First-principles data

Task: estimate the DFT (r2SCAN) result for orthorhombic MnGe3O8 [Immm, No. 71] (temperature: 300) (remark: without scattering by spins).
Answer: lattice thermal conductivity in its best direction at 300 K by the Boltzmann equation in r2SCAN 50.25 W/(m K), mean lattice thermal conductivity with one isotope of each element at 300 K by the Boltzmann equation in r2SCAN 40.68 W/(m K), lattice thermal conductivity along a at 300 K by the Boltzmann equation in r2SCAN 35.09 W/(m K), lattice thermal conductivity along b at 300 K by the Boltzmann equation in r2SCAN 31.84 W/(m K) and lattice thermal conductivity along c at 300 K by the Boltzmann equation in r2SCAN 50.25 W/(m K)

Task: estimate the r2SCAN+rVV10 result for orthorhombic CdTe2 [Pbca, No. 61] (temperature: 300).
Answer: lattice thermal conductivity in its best direction at 300 K by the Boltzmann equation in r2SCAN 0.53 W/(m K), mean lattice thermal conductivity with one isotope of each element at 300 K by the Boltzmann equation in r2SCAN 0.51 W/(m K), share of the heat-carrying phonons' scattering that is by four-phonon collisions at 300 K by the Boltzmann equation in r2SCAN 15.8 %, free path beyond which half of the heat is carried at 300 K by the Boltzmann equation in r2SCAN 14.0 nm, lattice thermal conductivity along a at 300 K by the Boltzmann equation in r2SCAN 0.53 W/(m K) and lattice thermal conductivity along b at 300 K by the Boltzmann equation in r2SCAN 0.51 W/(m K)